First-principles data

Calculations on Zn3Hg5Se4Te4 in Cm with PET-OMat-S (machine-learned potential) yield a formation enthalpy of -0.30 eV atom⁻¹.
Calculations on AlGaP2 in No. 186 with HSE06+D3(BJ) (remark: doubtful: it includes the strain energy of another functional's geometry) yield a formation enthalpy of -0.29 eV atom⁻¹.
With rev-vdW-DF2, we obtain for SnIn2MgO6 in No. 164 a formation enthalpy of -1.79 eV atom⁻¹.
Calculations on Cd4Zn2S3Te3 in P3m1 with DFT-PBEsol yield a formation enthalpy of -0.50 eV atom⁻¹.
Calculations on Rh2FeHf3 in No. 123 with DFT-r2SCAN (remark: doubtful) yield a formation enthalpy of -0.67 eV atom⁻¹.
Calculations on V2B in No. 140 with DFT (LDA) (remark: doubtful: it includes the strain energy of another functional's geometry) yield a formation enthalpy of -0.60 eV atom⁻¹.
With SOGGA11, we obtain for In3CuAg4 in No. 156 a formation enthalpy of 0.03 eV atom⁻¹.
With SCAN+rVV10, we obtain for SrZnSi in P-6m2 a formation enthalpy of -0.47 eV atom⁻¹.
Calculations on SnGeSi4 in No. 156 with PET-OMAD-S (machine-learned potential) yield a formation enthalpy of 0.09 eV atom⁻¹.
Calculations on Al5Ti4Ir in No. 123 with DFT-r2SCAN yield a formation enthalpy of -0.56 eV atom⁻¹.
Calculations on SnCdPb2Te4 in No. 66 with DFT-r2SCAN yield a formation enthalpy of -0.41 eV atom⁻¹.
With DFT-PBEsol, we obtain for Ruddlesden–Popper Zr2Ba3O7 a formation enthalpy of -3.31 eV atom⁻¹.
Calculations on V2NiS6 in No. 12 with rev-vdW-DF2 yield a formation enthalpy of -0.80 eV atom⁻¹.
Calculations on Fe4WCrTi6 in No. 139 with PET-OMat-S (machine-learned potential) yield a formation enthalpy of -0.25 eV atom⁻¹.
With DFT-r2SCAN, we obtain for Hg3Mg3Se4Te2 in No. 156 a formation enthalpy of -0.77 eV atom⁻¹.
With SevenNet-l3i5 (machine-learned potential), we obtain for Pd2Co3Fe3 in No. 69 a formation enthalpy of 0.01 eV atom⁻¹.